Computed values

Compound	Case	Theory	Remark	Quadrupole coupling C_Q of ¹⁷O [MHz]	Field-gradient asymmetry η
amorphous InGaZnO4 of low density (5.53 g/cm³)	O atom (bonded to 1 In and 2 Ga; 3.36 Å from the defect) at interstitial H (charge -1; as H on metal; nearest metals Ga at 1.7 Å, Ga at 2.0 Å, Zn at 2.9 Å, Ga at 2.9 Å and Ga at 3.4 Å)	r2SCAN	such values missed their lab check; a learned potential made the glass; usually not the lowest form at this charge; includes a lasting rearrangement of the glass	4.65	0.41